Computed values

Calculations on the reaction Ta(NMe2)5 → Ta(NMe2)4* + NMe2* (Ta(NMe2)5 = pentakis(dimethylamido)tantalum) at a full inhibitor layer of acetic acid (bound by AcOH → C2H3O2* + ½ H2; 7.4 per nm²) on clean W(110) (1.48 nm² surface unit cell) with r2SCAN+rVV10 (remark: not checked against measurements; a surface atom is drawn up, over an unknown barrier; from a constrained structure, not a true saddle; the inhibitors move aside, over an unknown barrier) yield a ΔE‡ relative to the separated reactants of 6.97 eV, a transition-state energy relative to the adsorbed state of 7.61 eV and a transition-state destabilization by the inhibitor (positive if raised), inhibited minus uninhibited surface at their respective best sites of 9.51 eV. Calculations on the reaction [C2H5O]* + Hf(NMe2)4 → NMe2* + [C2H5O]Hf(NMe2)3 (Hf(NMe2)4 = tetrakis(dimethylamido)hafnium) at a full inhibitor layer of ethanol (bound by EtOH → C2H5O* + ½ H2; 5.7 per nm²), less one molecule per cell, on clean Ru(0001) (1.57 nm² surface unit cell) with rev-vdW-DF2//r2SCAN+rVV10 (remark: not checked against measurements; from a constrained structure, not a true saddle; the top may be a constrained point on the way into the layer) yield a ΔE‡ relative to the separated reactants of 0.98 eV. With HSE06-D3(BJ)//r2SCAN+rVV10, we obtain for the reaction O-[C5H15N2Si]* + MoO2Cl2 → O-MoOCl2(O[C5H15N2Si])* at a full inhibitor layer of tris(dimethylamino)(methyl)silane (bound by SiMe(NMe2)3 + H* → SiC5H15N2* + C2H7N; 1.4 per nm²) on amorphous SiO2 with 4.1×10¹⁴ OH/cm² (1.45 nm² surface unit cell) (remark: not checked against measurements; a higher saddle may lie on the way; an unconfirmed saddle; one patch of a glass that a learned potential made; other bonds change too; the slab has a lower form) a ΔE‡ relative to the separated reactants of -0.05 eV and a transition-state energy relative to the adsorbed state of 0.66 eV. With RPBE//r2SCAN+rVV10, we obtain for the reaction C11H19O2* + H2O → Hthd + OH* at a full inhibitor layer of 2,2,6,6-tetramethyl-3,5-heptanedione (enol) (bound by Hthd → C11H19O2* + ½ H2; 1.3 per nm²) on bare Cu(111) (1.48 nm² cell) (remark: r2SCAN+rVV10 missed its lab check on layers' densities and losses) a ΔE‡ relative to the separated reactants of -0.26 eV, an energy change of reaction from isolated reactants to adsorbed products of -0.35 eV, a ΔE, separated reactants → separated products of -1.36 eV and an energy required to desorb the gaseous product of -1.01 eV. With HSE06-D3(BJ)//r2SCAN+rVV10, we obtain for the reaction O-H* + MoOF4 → O-MoOF3* + HF at a full inhibitor layer of bis(dimethylamino)dimethylsilane (bound by SiMe2(NMe2)2 + H* → SiC4H12N* + C2H7N; 1.8 per nm²) on amorphous Al2O3 with 7.2×10¹⁴ OH/cm² (1.11 nm² surface unit cell) (remark: not checked against measurements; a higher saddle may lie on the way; one patch of a glass that a learned potential made; the slab has a lower form) a ΔE‡ relative to the separated reactants of -0.84 eV, a transition-state energy relative to the adsorbed state of 0.54 eV and a transition-state destabilization by the inhibitor (positive if raised), inhibited minus uninhibited surface at their respective best sites of 0.48 eV. With optB88-vdW//r2SCAN+rVV10, we obtain for the reaction N-[C2H6ClSi]* + Hf(NMe2)4 → N-Hf(NMe2)3* + [C2H6ClSi]NMe2 (Hf(NMe2)4 = tetrakis(dimethylamido)hafnium) at a full inhibitor layer of dichlorodimethylsilane (bound by SiMe2Cl2 + H* → SiC2H6Cl* + HCl; 2.6 per nm²), less one molecule per cell, on amorphous Si3N4 film surface with NH2 and NH site densities of 4.3 and 4.3 nm⁻², respectively (1.16 nm² surface unit cell) (remark: not checked against measurements; a higher saddle may lie on the way; an unconfirmed saddle; its edge-sharing tetrahedra may be unusually reactive; one patch of a glass that a learned potential made; the slab has a lower form) a ΔE‡ relative to the separated reactants of 1.91 eV and a transition-state energy relative to the adsorbed state of 3.05 eV. With optB88-vdW//r2SCAN+rVV10, we obtain for the reaction [C4H7O2]* + HfCp(NMe2)3 → NMe2* + [C4H7O2]Hf(C5H5)(NMe2)2* (HfCp(NMe2)3 = (cyclopentadienyl)tris(dimethylamido)hafnium) at a full inhibitor layer of butanoic acid (bound by nPrCOOH + OH* → C4H7O2* + H2O; 5.0 per nm²) on amorphous HfO2 with 6.7×10¹⁴ OH/cm² (1.19 nm² surface unit cell) (remark: not checked against measurements; from a constrained structure, not a true saddle; one patch of a glass that a learned potential made) a ΔE‡ relative to the separated reactants of 3.13 eV and a transition-state energy relative to the adsorbed state of 4.20 eV.